Simulation summary

Task: estimate the DFT-PBEsol result for the (010) surface of Cs4RuO4 (C2/m) (13.2 Å film).
Answer: VBM depth below vacuum 2.81 eV

Task: estimate the PBEsol+DMFT result for a neutral Ca monovacancy in tetragonal calcium cobalt nickel phosphide (Ca2CoNi3P4) (P-4m2) (40-atom simulation cell).
Answer: maximum dynamically screened moment of a d shell in the paramagnetic state 0.450 Bohr magnetons and highest instantaneous on-site magnetic moment of the d electrons 1.482 Bohr magnetons

Task: estimate the r2SCAN+SOC result for rhombohedral tantalum titanium carbide (Ta3Ti2C5) (R-3m).
Answer: electronic density of states near the Fermi level (within about 0.4 eV) 0.280 states/eV per atom

Q: What does rSCAN give for a sheet of VTeI (P21/m) (2 layers)?
A: The largest atomic spin magnetic moment is 2.121 Bohr magnetons.